First-principles data

Calculations on CsNa2As (R3m, rhombohedral) with SevenNet-0 (machine-learned potential) yield a lowest ω_opt(Γ) (< 0 if imaginary) of 43.39 cm⁻¹.